DFT results

HSE06 on r2SCAN+rVV10 geometries run on monolayer MoSe2 on a polar monolayer of CuBiP2Se6, 2×2 on 1×1 cells, the polar layer strained to fit, the polar layer's dipole towards MoSe2, which lies on its side with the Cu (remark: not checked against measurements) finished: vacuum-aligned VBM of MoSe2 (vacuum taken below the polar layer) = -6.018 eV, CB offset of MoSe2 measured from the polar layer's CB edge = 0.001 eV, E_CBM(MoSe2) − E_vac(below the polar layer) = -4.091 eV